Calculations on tetragonal Al₂NbRu [I4̄m2] with DFT (PBEsol) yield an a of 3.946 angstrom, a c-axis lattice parameter of 7.683 angstrom, a calculated density of 6.884 g/cc, a mean nearest-neighbour distance of 2.753 angstrom and a smallest interatomic separation of 2.753 angstrom.
Calculations on Zn2SiO4 [Pbam] with rigid-ion Morse (force field) yield a lowest Γ-point phonon frequency excluding acoustic modes (imaginary reported as negative) of 99.46 cm⁻¹.
With r2SCAN meta-GGA, we obtain for an atomically thin sheet of HfS₂Se₄Te₂Zr₃ a calculated Eg of 0.39 eV.
With HSE06 hybrid DFT, we obtain for monoclinic O₆Si₂Ti [C2] a calculated largest eigenvalue gap in the neighborhood of the Fermi level of 5.936 eV and a calculated HOMO-LUMO gap of 5.936 eV.
With DFT (PBEsol), we obtain for rhombohedral AsGaInSb [R3m] a density of states N(E) averaged over approximately EF ± 0.4 eV of 0.128 states/eV per atom.
Calculations on substitutional P on the Se site (P(Se)) (site 6 of 6) in trigonal Pt₃S₂Se₆Sn [P3m1] (1 in every 24 substituted) with DFT-LDA yield a density of states N(E) averaged over approximately EF ± 0.4 eV of 0.179 states/eV per atom.
With r2SCAN meta-GGA, we obtain for substitutional Ga on the Al site (Ga(Al)) in CsCl-type nickel monoaluminide (doped with 6.25% gallium) an a of 2.864 angstrom, a mean dopant-site bond length (CN = 8) of 2.483 angstrom and a volume change per atom of 0.155 %.
With PET-OMat-S (machine-learned potential), we obtain for the (110) face of tetragonal N₃Ti₂V [I4/mmm] (film thickness 8.3 Å) a surface energy σ of 0.98 J m⁻².